P42/nmc-phase HfO2 whose cation sites are 6.25% Ba and whose O sites are 3.12% vacant, the vacancies compensating the dopant, clamped to the polar phase's (111) plane at +2% biaxial strain, in its own lowest orientation, one quasi-random Hf30Ba2O62 cell
functional: r2SCAN+rVV10
remark: not checked against measurements; the tetragonal cell is distorted, and is tetragonal only on average
theoretical E_gap (counting any defect levels): 4.57 eV